* one additional Br atom incorporated in an amorphous Ta2N matrix, in one cell, at the most stable site, with nearby atoms Ta 2.61, Ta 2.63, Ta 2.71, Ta 2.75, Ta 2.76, N 2.89 Å away: r²SCAN (remark: a most stable site has a host atom moved to another place, and a lower one may have been missed; a learned potential made the glass) vibration frequency of the softest of the three bromine modes in a static host 118 cm-1, intermediate of the three vibrational eigenfrequencies of the Br atom in a static host 186 cm-1, ω_max of the three Br vibrational modes in the frozen-host approximation 202 cm-1